Simulation summary

Q: What does ωB97X-D3(BJ) give for the complex between the products WOF<sub>2</sub>I<sub>2</sub> and HF of the gas-phase WOF<sub>3</sub>I + HI protolysis (singlet)?
A: The H–F distance (bond formed in the reaction) is 0.94 Å and the H–F Mayer BO (bond made in the reaction) is 0.89.

Q: What does ωB97X-D3(BJ) give for the activated complex in the gas-phase protolytic reaction between NbF<sub>5</sub> and CH<sub>3</sub>CH<sub>2</sub>OH that yields Nb(CH<sub>3</sub>CH<sub>2</sub>O)F<sub>4</sub> and HF (singlet path)?
A: The length of the forming H–F bond is 1.08 Å and the Mayer's bond order for the nascent hydrogen-fluorine bond is 0.59.

Task: estimate the ωB97X-D3(BJ) result for the activated complex in the gas-phase protolytic reaction between SiF<sub>4</sub> and CH<sub>3</sub>CH<sub>2</sub>OH that yields SiF<sub>3</sub>OCH<sub>2</sub>CH<sub>3</sub> and HF (singlet path).
Answer: length of the forming H–F bond 1.18 Å and Mayer's bond order for the nascent hydrogen-fluorine bond 0.45

Task: estimate the ωB97X-D3(BJ) result for an intermediate in the homogeneous gas-phase conversion of PtF<sub>5</sub>I and HI into PtF<sub>4</sub>I<sub>2</sub> and HF via protolysis (triplet, whose only reacting bonds are the old Pt-F and the new H-F).
Answer: H–F distance (bond formed in the reaction) 0.96 Å and H–F Mayer BO (bond made in the reaction) 0.87